First-principles data

## (101)-oriented alpha-cristobalite SiO2 with 4.9 Q3 Si-OH surface sites per nm², band of the Mo-O stretch of O bonded to Mo (mixed with the Si-O stretch of O bonded to Mo and Si; the higher in wavenumber of 2 such; one mode per cell) at the reacting site after the step O-MoOCl3* + H → O-MoOCl2* + HCl (earlier: MoOCl4 binds at O-H and loses Cl as HCl), lateral cell size 1.6 nm²
rev-vdW-DF2 results
remark: the product may have lower forms
mean length of the stretching bonds: 1.672 Å